Simulation summary

Task: estimate the HSE result for migration of the zinc interstitial in β-silicon nitride (q = +2) (remark: The lowest form's or the saddle's largest moves, in the smaller cell and then in HSE06, add up to over 0.8 Å, so HSE06's value is less sure).
Answer: energy barrier for migration along [0 0 1] 0.04 eV

Q: What does r²SCAN give for the (100) surface of CaSnSiO5 (C2/c) (ending in O over O and CaSnSiO)?
A: The E − E_VBM of occupied surface states is 0.49 eV, the energy of the lowest unoccupied surface state below the CBM is 0.80 eV and the scalar surface stress ½ Tr f (positive if tensile) is 2.6 N/m.

Task: estimate the r²SCAN with HSE06 band edges result for C on P's site in Sr3Al2P4 (C2/c) (site 8f at 0.16 0.08 0.58).
Answer: unpaired electron count at charge +2 1, unpaired electron count at charge +1 0.00, unpaired electron count at charge 0 1 and unpaired electron count at charge -1 0.00

Q: What does r²SCAN give for monoclinic B6Fe3Y4(100) (C2/m, No. 12) (outermost layer Y, subsurface FeB2 and, on the other side, outermost layer Fe, subsurface 2 B)?
A: The mean surface energy γ is 1.79 J/m2 and the mean tensile surface stress τ (in-plane average) is 1.9 N/m.

Q: What does r²SCAN give for N on O's site next to a vacancy of O in monoclinic HfO2 (P21/c)?
A: The binding energy of the complex ((N_O–Va_O)[+4] from N_O[+2] + Va_O[+2], isolated defects minus complex) is -0.38 eV, the binding energy of the complex ((N_O–Va_O)[+3] from N_O[+1] + Va_O[+2], isolated defects minus complex) is 0.21 eV, the binding energy of the complex ((N_O–Va_O)[+1] from N_O[-1] + Va_O[+2], isolated defects minus complex) is 0.94 eV, the binding energy of the complex ((N_O–Va_O)[0] from N_O[-1] + Va_O[+1], isolated defects minus complex) is 0.54 eV, the binding energy of the complex ((N_O–Va_O)[-1] from N_O[-1] + Va_O[0], isolated defects minus complex) is 0.15 eV and the binding energy of the complex ((N_O–Va_O)[-2] from N_O[-1] + Va_O[-1], isolated defects minus complex) is -0.12 eV.

Q: What does r²SCAN+rVV10 give for the (001) surface of Zn2Sn2Sb3As (C2) (ending in half a plane of Sb over Zn)?
A: The scalar surface stress ½ Tr f (positive if tensile) is 1.3 N/m.

Task: estimate the r²SCAN+rVV10 result for hexagonal Bi2Tl(0001) (P6/mmm, No. 191) (outermost layer Tl, subsurface 2 Bi).
Answer: vacuum work function 3.44 eV

Q: What does r²SCAN give for tetragonal AgIrTi4(001) (P4/mmm, No. 123) (outermost layer a half layer of Ag, subsurface Ti)?
A: The specific surface energy is 1.53 J/m2.

Task: estimate the r²SCAN result for a random alloy of Co1.5Ni0.5MnSn (Fm-3m).
Answer: ΔHf -0.19 eV/atom

Task: estimate the r²SCAN+rVV10 with HSE06 band edges result for a vacant antimony site (Va_Sb) in rhombohedral CdGa4Sb4Se (R3m, No. 160) (3a position (0, 0, 0.95), optimal growth conditions for forming this defect) (remark: further charges may be stable).
Answer: E_form (EF at midgap) 2.00 eV

Task: estimate the r²SCAN+rVV10 result for the (111) surface of Sr3InO (Pm-3m) (ending in Sr3In over O and, on the other side, ending in O over Sr3In).
Answer: mean surface energy γ 0.97 J/m2 and mean tensile surface stress τ (in-plane average) -0.5 N/m

Task: estimate the r²SCAN result for alpha-ThSi2-type calcium disilicide(112) (outermost layer Si, subsurface Ca).
Answer: specific surface energy 0.66 J/m2

Q: What does HSE give for N on O's site in cubic La2O3 (Ia-3)?
A: The transition level ε(+2/+3) measured from the VBM is 1.16 eV, the transition level ε(+2/+3) measured down from the CBM is 3.79 eV, the transition level ε(-1/0) measured from the VBM is 2.21 eV and the transition level ε(-1/0) measured down from the CBM is 2.73 eV.

Task: estimate the r²SCAN result for tetragonal GaN4Ti8(310) (I4/m, No. 87) (outermost layer Ti, subsurface Ti).
Answer: vacuum work function 3.78 eV

Q: What does r²SCAN give for the (100) surface of Ni3Cu (P4/mmm) (ending in half a plane of NiCu over 2 Ni)?
A: The scalar surface stress ½ Tr f (positive if tensile) is 1.6 N/m.

Q: What does HSE give for Hf migration by the vacancy mechanism in TiO2 (rutile, on Ti's site, paired with a vacancy of Ti, charge -4) (remark: this method missed its lab check)?
A: The migration energy barrier in the [0 0 1] direction is 2.41 eV.

Task: estimate the r²SCAN+rVV10 with HSE06 band edges result for substitutional tellurium on the antimony site (Te_Sb) in orthorhombic Ba5Sb4 (Cmce, No. 64) (Wyckoff position 8d at (0.2, 0, 0)).
Answer: transition level ε(0/+1) measured from the VBM 0.34 eV, transition level ε(0/+1) measured down from the CBM 0.38 eV, transition level ε(-1/0) measured from the VBM 0.43 eV and transition level ε(-1/0) measured down from the CBM 0.30 eV

Task: estimate the r²SCAN result for the (101) surface of MoSi2-type Hf2Cu (I4/mmm) (ending in Hf over Hf and, on the other side, ending in Cu over Hf).
Answer: mean surface energy γ 2.22 J/m2 and mean tensile surface stress τ (in-plane average) 1.8 N/m

Q: What does r²SCAN give for Al/Ga site exchange in monoclinic ordered Ga0.125Al0.875N (Cm, No. 8) (charge: 0)?
A: The close anti-site pair energy is -0.03 eV.

Q: What does r²SCAN give for a neutral Mo vacancy in TiMoC2 (R3m) (Mo-rich)?
A: The ΔEf without atomic relaxation is 8.29 eV and the Δμ_tot is 0.0 Bohr magnetons.

Q: What does r²SCAN+U give for rhombohedral MgNi4O8(10-11) (R-3m, No. 166) (outermost layer 2 O, subsurface 2 Ni, from the bulk band edges)?
A: The CBM depth below vacuum is 6.96 eV.

Q: What does r²SCAN give for orthorhombic Cu2Lu(011) (Imma, No. 74) (outermost layer Cu, subsurface LuCu)?
A: The specific surface energy is 1.36 J/m2.

Q: What does DD-RSH-CAM give for a vacant silver site (Va_Ag) in orthorhombic Ag2ErSe4Tb (Cmm2, No. 35) (remark: 4f levels left out)?
A: The transition level ε(-1/0) measured from the VBM is 0.02 eV and the transition level ε(-1/0) measured down from the CBM is 2.03 eV.

Q: What does r²SCAN+rVV10 give for the (11-20) surface of BaTiSe3 (P63/mmc) (ending in half a plane of Se over BaTiSe)?
A: The vertical relaxation of surface selenium (negative towards the centre of the slab) is -0.03 angstrom.

Q: What does r²SCAN give for the (11-20) facet of rhombohedral copper hydrogen phosphate (CuHPO4) (R-3, No. 148) (outermost layer O, subsurface PO, O and H, from the bulk band edges)?
A: The ionization potential (IP) is 9.13 eV.

Task: estimate the r²SCAN result for migration of the gallium interstitial in fluorite-type calcium fluoride (q = +1).
Answer: energy barrier for three-dimensional migration 1.62 eV

Task: estimate the r²SCAN+rVV10 result for hexagonal niobium diselenide (NbSe2) (P-6m2, No. 187) (layer: kind 3 of 3).
Answer: energy cost of exfoliation per unit area (ΔE_exf) 23.7 meV/Å², E_exf per atom 83 meV/atom, exfoliation energy E_exf referenced to a more stable stacking sequence 24.2 meV/Å², monolayer density of states at the Fermi level 0.47 per eV per atom and single-layer work function Φ 5.10 eV

Task: estimate the r²SCAN result for tin dissolved at low concentration in full-Heusler Co2MnSi (remark: it replaces Si; with a chemical potential of -1.51 eV for the replaced atom).
Answer: heat of solution ΔH_sol from the pure element 0.50 eV

Task: estimate the HSE result for substitutional tin on the bismuth site (Sn_Bi) in kyawthuite (bismuth antimonate).
Answer: transition level ε(0/+1) measured from the VBM 1.53 eV, transition level ε(0/+1) measured down from the CBM 2.77 eV, transition level ε(-1/0) measured from the VBM 2.31 eV and transition level ε(-1/0) measured down from the CBM 1.99 eV

Q: What does r²SCAN+rVV10 with HSE06 band edges give for Li on Cd's site in CdTe (P6422) (in the growth that favours it most)?
A: The E_form (EF at midgap) is 0.26 eV.

Task: estimate the r²SCAN with HSE06 band edges result for phosphorus on the gallium site (P_Ga) in CuPt-ordered In0.5Ga0.5P (R3m, No. 160).
Answer: zero-phonon line (ZPL) for hole capture at q = 0 0.85 eV, E_rel (h⁺ capture at q = 0) 0.19 eV, average phonon energy ⟨ħω⟩ for hole trapping at a defect of charge 0 30 meV, lower bound on the HR factor for hole capture at charge 0 6.2, ΔEb (classical, nonradiative hole capture, q = 0) 0.59 eV and free-to-bound emission peak (radiative hole capture, initial q = 0) 0.66 eV

Q: What does r²SCAN with HSE06 band edges give for interstitial lithium (Li_i) in barite-type strontium sulfate (at the allowed chemical potentials that minimize its formation energy) (remark: further charges may be stable)?
A: The E_form (EF at midgap) is 0.77 eV.